Calculated properties

## bare Ge(111)-(2×2) surface with adatoms, reaction PCl3(g) → PCl2* + Cl* (dissociative adsorption; PCl2 goes to the Ge adatom and Cl to the Ge rest atom) at an adatom and the nearest rest atom (bare Ge and bare Ge), A = 1.66 nm² per surface cell
r2SCAN+rVV10 results
new P-Ge bond length in the product: 2.41 Å
new Cl-Ge bond length in the product: 2.20 Å